r²SCAN run on hexagonal FeIrGa (P-62m), (10-10)-oriented surface, slab thickness = 4.1 Å finished: surface energy = 2.0 J/m²